First-principles data

* KLiZnGeP₄ (space group #82): DFT-r2SCAN ΔHf -0.4 eV per atom
* Sc₃GaO₆ (space group #11): r2SCAN+rVV10 ΔHf -3.4 eV per atom